Simulation summary

When Mg₃FeAl₁₂Si₄O₂₄(BO₃)₄ (#6) is calculated with r2SCAN+U, the Pugh's ductility index (B/G) is 1.79, the longitudinal wave speed cL is 9.48 km s⁻¹, the transverse sound velocity is 5.36 km s⁻¹, the mean acoustic wave velocity is 5.96 km s⁻¹, the θD is 800 K and the minimum phonon thermal conductivity is 2.3 W/(m·K).
When NaCo3(HAsO4)2(AsO4) (C2/c) is calculated with r2SCAN+U, the Pugh's ductility index (B/G) is 2.52, the longitudinal wave speed cL is 6.07 km s⁻¹, the transverse sound velocity is 3.09 km s⁻¹, the mean acoustic wave velocity is 3.46 km s⁻¹, the θD is 463 K and the minimum phonon thermal conductivity is 1.4 W/(m·K).
When Sc3Au2Al (P4/mmm) is calculated with DFT (r2SCAN) (remark: metallic, and in good metals electrons carry most of the heat), the Pugh's ductility index (B/G) is 2.57, the longitudinal wave speed cL is 4.41 km s⁻¹, the transverse sound velocity is 2.23 km s⁻¹, the mean acoustic wave velocity is 2.50 km s⁻¹, the θD is 277 K and the minimum phonon thermal conductivity is 0.68 W/(m·K).
We ran DFT (r2SCAN) on La₂Rh₃AlSi₄ (#115) (remark: metallic, and in good metals electrons carry most of the heat) and found that its Pugh's ductility index (B/G) is 2.81, its longitudinal wave speed cL is 5.48 km s⁻¹, its transverse sound velocity is 2.69 km s⁻¹, its mean acoustic wave velocity is 3.02 km s⁻¹, its θD is 344 K and its minimum phonon thermal conductivity is 0.88 W/(m·K).
We ran DFT (r2SCAN) on CaIrAl (Pnma) (remark: metallic, and in good metals electrons carry most of the heat) and found that its Pugh's ductility index (B/G) is 2.95, its longitudinal wave speed cL is 4.39 km s⁻¹, its transverse sound velocity is 2.12 km s⁻¹, its mean acoustic wave velocity is 2.38 km s⁻¹, its θD is 265 K and its minimum phonon thermal conductivity is 0.67 W/(m·K).
When LaAu2Bi (P63/mmc) is calculated with r2SCAN+rVV10 (remark: metallic, and in good metals electrons carry most of the heat), the Pugh's ductility index (B/G) is 4.81, the longitudinal wave speed cL is 2.96 km s⁻¹, the transverse sound velocity is 1.19 km s⁻¹, the mean acoustic wave velocity is 1.35 km s⁻¹, the θD is 138 K and the minimum phonon thermal conductivity is 0.35 W/(m·K).
We ran DFT (r2SCAN) on Zr3TaZn8 (R3m) (remark: metallic, and in good metals electrons carry most of the heat) and found that its Pugh's ductility index (B/G) is 1.60, its longitudinal wave speed cL is 5.22 km s⁻¹, its transverse sound velocity is 3.05 km s⁻¹, its mean acoustic wave velocity is 3.38 km s⁻¹, its θD is 399 K and its minimum phonon thermal conductivity is 0.99 W/(m·K).
We ran DFT (r2SCAN) on PdAu₄Zn₃ (#139) (remark: metallic, and in good metals electrons carry most of the heat) and found that its Pugh's ductility index (B/G) is 4.49, its longitudinal wave speed cL is 3.62 km s⁻¹, its transverse sound velocity is 1.50 km s⁻¹, its mean acoustic wave velocity is 1.70 km s⁻¹, its θD is 202 K and its minimum phonon thermal conductivity is 0.59 W/(m·K).
When Nb₁₄WIn (#123) is calculated with DFT (r2SCAN) (remark: metallic, and in good metals electrons carry most of the heat), the Pugh's ductility index (B/G) is 5.28, the longitudinal wave speed cL is 4.90 km s⁻¹, the transverse sound velocity is 1.90 km s⁻¹, the mean acoustic wave velocity is 2.16 km s⁻¹, the θD is 245 K and the minimum phonon thermal conductivity is 0.70 W/(m·K).
We ran r2SCAN+rVV10 on Sr₄GeAs₄ (#218) and found that its Pugh's ductility index (B/G) is 1.61, its longitudinal wave speed cL is 4.35 km s⁻¹, its transverse sound velocity is 2.54 km s⁻¹, its mean acoustic wave velocity is 2.81 km s⁻¹, its θD is 273 K and its minimum phonon thermal conductivity is 0.56 W/(m·K).
When Sc₃Rh₄Zn (#166) is calculated with DFT (r2SCAN) (remark: metallic, and in good metals electrons carry most of the heat), the Pugh's ductility index (B/G) is 2.41, the longitudinal wave speed cL is 5.49 km s⁻¹, the transverse sound velocity is 2.84 km s⁻¹, the mean acoustic wave velocity is 3.17 km s⁻¹, the θD is 378 K and the minimum phonon thermal conductivity is 0.99 W/(m·K).
When Mg2CoSn2 (P21/m) is calculated with DFT (r2SCAN) (remark: metallic, and in good metals electrons carry most of the heat), the Pugh's ductility index (B/G) is 2.01, the longitudinal wave speed cL is 4.19 km s⁻¹, the transverse sound velocity is 2.29 km s⁻¹, the mean acoustic wave velocity is 2.56 km s⁻¹, the θD is 276 K and the minimum phonon thermal conductivity is 0.64 W/(m·K).
When Ti₂Rh₂Au (#127) is calculated with DFT (r2SCAN) (remark: metallic, and in good metals electrons carry most of the heat), the Pugh's ductility index (B/G) is 3.13, the longitudinal wave speed cL is 5.02 km s⁻¹, the transverse sound velocity is 2.38 km s⁻¹, the mean acoustic wave velocity is 2.67 km s⁻¹, the θD is 319 K and the minimum phonon thermal conductivity is 0.87 W/(m·K).
We ran DFT (r2SCAN) on CaMg₄Pd₅ (#123) (remark: metallic, and in good metals electrons carry most of the heat) and found that its Pugh's ductility index (B/G) is 4.16, its longitudinal wave speed cL is 4.27 km s⁻¹, its transverse sound velocity is 1.82 km s⁻¹, its mean acoustic wave velocity is 2.06 km s⁻¹, its θD is 240 K and its minimum phonon thermal conductivity is 0.67 W/(m·K).
When YMg₃Ga₂ (#71) is calculated with DFT (r2SCAN) (remark: metallic, and in good metals electrons carry most of the heat), the Pugh's ductility index (B/G) is 1.49, the longitudinal wave speed cL is 5.18 km s⁻¹, the transverse sound velocity is 3.08 km s⁻¹, the mean acoustic wave velocity is 3.41 km s⁻¹, the θD is 364 K and the minimum phonon thermal conductivity is 0.81 W/(m·K).
When Sr₂Al₂Ge₂P (#12) is calculated with DFT (r2SCAN) (remark: metallic, and in good metals electrons carry most of the heat), the Pugh's ductility index (B/G) is 1.85, the longitudinal wave speed cL is 4.64 km s⁻¹, the transverse sound velocity is 2.60 km s⁻¹, the mean acoustic wave velocity is 2.90 km s⁻¹, the θD is 298 K and the minimum phonon thermal conductivity is 0.65 W/(m·K).
When Ba₇Sb₃O₂ (#139) is calculated with r2SCAN+rVV10 (remark: metallic, and in good metals electrons carry most of the heat), the Pugh's ductility index (B/G) is 1.97, the longitudinal wave speed cL is 3.50 km s⁻¹, the transverse sound velocity is 1.93 km s⁻¹, the mean acoustic wave velocity is 2.15 km s⁻¹, the θD is 197 K and the minimum phonon thermal conductivity is 0.39 W/(m·K).
We ran DFT (r2SCAN) on Ca₂Cu (#12) (remark: metallic, and in good metals electrons carry most of the heat) and found that its Pugh's ductility index (B/G) is 2.10, its longitudinal wave speed cL is 3.96 km s⁻¹, its transverse sound velocity is 2.14 km s⁻¹, its mean acoustic wave velocity is 2.38 km s⁻¹, its θD is 227 K and its minimum phonon thermal conductivity is 0.47 W/(m·K).
When YAg₃ (#59) is calculated with DFT (r2SCAN) (remark: metallic, and in good metals electrons carry most of the heat), the Pugh's ductility index (B/G) is 3.34, the longitudinal wave speed cL is 3.74 km s⁻¹, the transverse sound velocity is 1.73 km s⁻¹, the mean acoustic wave velocity is 1.95 km s⁻¹, the θD is 213 K and the minimum phonon thermal conductivity is 0.54 W/(m·K).
When LaFe₂Ga (#51) is calculated with DFT (r2SCAN) (remark: metallic, and in good metals electrons carry most of the heat), the Pugh's ductility index (B/G) is 1.86, the longitudinal wave speed cL is 4.29 km s⁻¹, the transverse sound velocity is 2.40 km s⁻¹, the mean acoustic wave velocity is 2.67 km s⁻¹, the θD is 299 K and the minimum phonon thermal conductivity is 0.71 W/(m·K).
We ran DFT (r2SCAN) on BaNi₃ (#166) (remark: metallic, and in good metals electrons carry most of the heat) and found that its Pugh's ductility index (B/G) is 2.45, its longitudinal wave speed cL is 4.25 km s⁻¹, its transverse sound velocity is 2.18 km s⁻¹, its mean acoustic wave velocity is 2.44 km s⁻¹, its θD is 272 K and its minimum phonon thermal conductivity is 0.67 W/(m·K).
When NdNi2B2C (I4/mmm) is calculated with DFT (r2SCAN) (remark: metallic, and in good metals electrons carry most of the heat), the Pugh's ductility index (B/G) is 2.35, the longitudinal wave speed cL is 6.30 km s⁻¹, the transverse sound velocity is 3.28 km s⁻¹, the mean acoustic wave velocity is 3.67 km s⁻¹, the θD is 488 K and the minimum phonon thermal conductivity is 1.4 W/(m·K).
We ran DFT (r2SCAN) on La₂Au₄SnSb (#164) (remark: metallic, and in good metals electrons carry most of the heat) and found that its Pugh's ductility index (B/G) is 3.74, its longitudinal wave speed cL is 3.21 km s⁻¹, its transverse sound velocity is 1.43 km s⁻¹, its mean acoustic wave velocity is 1.61 km s⁻¹, its θD is 166 K and its minimum phonon thermal conductivity is 0.40 W/(m·K).
When V₃CrGa₂N₂ (#156) is calculated with DFT (r2SCAN) (remark: metallic, and in good metals electrons carry most of the heat), the Pugh's ductility index (B/G) is 1.41, the longitudinal wave speed cL is 6.88 km s⁻¹, the transverse sound velocity is 4.15 km s⁻¹, the mean acoustic wave velocity is 4.59 km s⁻¹, the θD is 602 K and the minimum phonon thermal conductivity is 1.6 W/(m·K).
We ran DFT (r2SCAN) on polar lithium osmate and found that its Pugh's ductility index (B/G) is 1.70, its longitudinal wave speed cL is 6.06 km s⁻¹, its transverse sound velocity is 3.48 km s⁻¹, its mean acoustic wave velocity is 3.87 km s⁻¹, its θD is 538 K and its minimum phonon thermal conductivity is 1.6 W/(m·K).
When Ni₈ZnSi₂ (#71) is calculated with DFT (r2SCAN) (remark: metallic, and in good metals electrons carry most of the heat), the Pugh's ductility index (B/G) is 2.57, the longitudinal wave speed cL is 6.18 km s⁻¹, the transverse sound velocity is 3.13 km s⁻¹, the mean acoustic wave velocity is 3.51 km s⁻¹, the θD is 470 K and the minimum phonon thermal conductivity is 1.4 W/(m·K).
When CdP₂ (cadmium diphosphide) (#33) is calculated with DFT (r2SCAN), the Pugh's ductility index (B/G) is 2.06, the longitudinal wave speed cL is 4.98 km s⁻¹, the transverse sound velocity is 2.70 km s⁻¹, the mean acoustic wave velocity is 3.01 km s⁻¹, the θD is 314 K and the minimum phonon thermal conductivity is 0.71 W/(m·K).
We ran DFT (r2SCAN) on Ba₃H₂As₄O₁₄ (#15) and found that its Pugh's ductility index (B/G) is 1.96, its longitudinal wave speed cL is 4.04 km s⁻¹, its transverse sound velocity is 2.23 km s⁻¹, its mean acoustic wave velocity is 2.48 km s⁻¹, its θD is 299 K and its minimum phonon thermal conductivity is 0.77 W/(m·K).
When CuGe2As3 (Imm2) is calculated with DFT (r2SCAN) (remark: metallic, and in good metals electrons carry most of the heat), the Pugh's ductility index (B/G) is 1.72, the longitudinal wave speed cL is 4.84 km s⁻¹, the transverse sound velocity is 2.77 km s⁻¹, the mean acoustic wave velocity is 3.07 km s⁻¹, the θD is 327 K and the minimum phonon thermal conductivity is 0.73 W/(m·K).
When Mg₂Zr₄CN (#164) is calculated with DFT (r2SCAN) (remark: metallic, and in good metals electrons carry most of the heat), the Pugh's ductility index (B/G) is 1.87, the longitudinal wave speed cL is 5.91 km s⁻¹, the transverse sound velocity is 3.30 km s⁻¹, the mean acoustic wave velocity is 3.68 km s⁻¹, the θD is 413 K and the minimum phonon thermal conductivity is 0.99 W/(m·K).
We ran DFT (r2SCAN) on Ca₂Ir₂In₃Ga (#8) (remark: metallic, and in good metals electrons carry most of the heat) and found that its Pugh's ductility index (B/G) is 2.84, its longitudinal wave speed cL is 3.57 km s⁻¹, its transverse sound velocity is 1.74 km s⁻¹, its mean acoustic wave velocity is 1.96 km s⁻¹, its θD is 210 K and its minimum phonon thermal conductivity is 0.51 W/(m·K).
We ran r2SCAN+rVV10 on C₁₄H₁₄CdN₆O₃S₂ (#15) and found that its Pugh's ductility index (B/G) is 3.08, its longitudinal wave speed cL is 3.78 km s⁻¹, its transverse sound velocity is 1.80 km s⁻¹, its mean acoustic wave velocity is 2.02 km s⁻¹, its θD is 272 K and its minimum phonon thermal conductivity is 0.84 W/(m·K).